Computed values

Crystal	Case	Theory	Remark	Log10 of the prefactor of the forward reaction in s⁻¹ (250 °C)	Log10 of the rate constant of the forward reaction in s⁻¹ (250 °C)
Co native oxide surface model: wurtzite CoO(0001), 5.7 OH/nm², all bridging	reaction C2H5O* → C2H4 + OH* at a full inhibitor layer of ethanol (bound by EtOH + OH* → C2H5O* + H2O; 5.7 per nm²), A = 1.40 nm² per cell	transition-state theory on r2SCAN+rVV10	this method missed its lab check on layers' densities and losses; the initial surface has a lower form; the reference surface relaxed to a lower form; with estimated vibrations	13.5	-5.5